DFT results

At the r2SCAN level, the (102) surface of Pd13Zn3 (space group I4/mmm) shows a H2S adsorption energy ΔE_ads in the molecular state from r2SCAN of -0.86 eV.